HfZr3Se8 (P-4m2) | DFT (r2SCAN) | atomic volume 24.0 A^3/atom
InYN2 (P4/mmm, #123) | PET-OMAD-S (machine-learned potential) | formation energy per atom -0.82 eV/atom